{"formula": "FeSb2O6", "sg": "P42/mnm", "xc": "r2SCAN+U", "spin polarisation of a current along its best direction [%]": 0.0, "largest altermagnetic splitting [eV]": 0.00, "mean altermagnetic splitting [eV]": 0.000, "lead of the best altermagnetic order over the best other [meV per magnetic atom]": -6.2}
{"formula": "LiMn2GaN", "sg": "P4/mmm", "xc": "r²SCAN", "spin polarisation of a current along its best direction [%]": 24, "largest altermagnetic splitting [eV]": 1.68, "mean altermagnetic splitting [eV]": 0.429, "lead of the best altermagnetic order over the best other [meV per magnetic atom]": 87.4}
{"formula": "trivanadium pentoxide (V3O5)", "sg": "Cmc21", "xc": "r2SCAN+U", "spin polarisation of a current along its best direction [%]": 0.0, "largest altermagnetic splitting [eV]": 0.00, "mean altermagnetic splitting [eV]": 0.000, "lead of the best altermagnetic order over the best other [meV per magnetic atom]": -28.2}
{"formula": "NaRuF4", "sg": "Fdd2", "xc": "r²SCAN", "spin polarisation of a current along its best direction [%]": 0.0, "largest altermagnetic splitting [eV]": 0.00, "mean altermagnetic splitting [eV]": 0.000, "lead of the best altermagnetic order over the best other [meV per magnetic atom]": -80.8}
{"formula": "6H hexagonal perovskite BaFeO2F", "xc": "r2SCAN+rVV10", "spin polarisation of a current along its best direction [%]": 0.0, "largest altermagnetic splitting [eV]": 0.00, "mean altermagnetic splitting [eV]": 0.000, "lead of the best altermagnetic order over the best other [meV per magnetic atom]": -0.2}
{"formula": "RuCl2F2", "sg": "P21/c", "xc": "r2SCAN+rVV10", "spin polarisation of a current along its best direction [%]": 0.0, "largest altermagnetic splitting [eV]": 0.00, "mean altermagnetic splitting [eV]": 0.000, "lead of the best altermagnetic order over the best other [meV per magnetic atom]": -7.2}
{"formula": "calcite-type iron carbonate", "xc": "r²SCAN", "spin polarisation of a current along its best direction [%]": 0.0, "largest altermagnetic splitting [eV]": 0.00, "mean altermagnetic splitting [eV]": 0.000, "lead of the best altermagnetic order over the best other [meV per magnetic atom]": -1.9}
{"formula": "kotoite-type cobalt orthoborate", "xc": "r2SCAN+U", "spin polarisation of a current along its best direction [%]": 0.0, "largest altermagnetic splitting [eV]": 0.00, "mean altermagnetic splitting [eV]": 0.000}